Q: What does WC give for LaBiGeN2O2 in P3m1 (remark: doubtful: it includes the strain energy of another functional's geometry)?
A: The formation energy is -0.90 eV/atom.

Q: What does MS0 give for CrGeRh2 in I4/mmm, No. 139?
A: The maximum local spin moment is 2.607 μ_B.

Task: estimate the PBEsol result for Co2InU in Fm-3m, No. 225.
Answer: V/N 15.9 Å³/atom

Q: What does PBEsol give for KSbSr in P4/nmm, No. 129 (remark: without LO-TO splitting)?
A: The highest Γ-point phonon frequency is 140 cm-1.

Task: estimate the PBEsol result for G-phase Al12Mn (biaxially strained by +1.5% in the (001) plane).
Answer: DOS near E_F (about ±0.4 eV) 0.311 states/eV per atom, strain energy per atom 4.351 meV atom⁻¹ and mean in-plane stress (negative in compression) 2.820 GPa

Task: estimate the r²SCAN result for MnZnGa4O8 in F-43m.
Answer: V/N 10.6 Å³/atom

Q: What does r²SCAN give for In9Ir2Sr in P6/mmm, No. 191 (+2.4% equibiaxial strain in (11-20), other strain components zero)?
A: The computed energy band gap is 0.00 eV.

Q: What does PBEsol give for ZnIn2O4 in Cmcm?
A: The median optical excitation energy is 6.603 eV.

Task: estimate the HSE06 result for AuBiO2 in P6_3/mmc, No. 194.
Answer: mass per unit volume 9.902 g/cm³, mean nearest-neighbour (NN) spacing 2.107 Å, lattice parameter along the a axis 3.725 Å, unit-cell parameter c 12.22 Å and avg. NN distance at the Au site (2 neighbors) 2.013 Å

Q: What does HSE06 give for ordered TaZrS3Te0.5Se0.5 in Cm, No. 8?
A: The DOS near E_F (about ±0.4 eV) is 0.321 states/eV per atom.

Task: estimate the PET-OMat-S+D3(BJ) (machine-learned potential) result for GeLiNbRu in F-43m, No. 216 (in the LiNbRuSi lattice).
Answer: longitudinal acoustic velocity (polycrystalline average) 6.391 km/s, v_t (polycrystal) 3.418 km/s and Debye temperature (elastic) 479.1 K

Q: What does PBEsol+D3(BJ) give for Ga2GeIn2O8 in C2/m, No. 12 (remark: doubtful: it includes the strain energy of another functional's geometry)?
A: The formation energy is -1.75 eV/atom.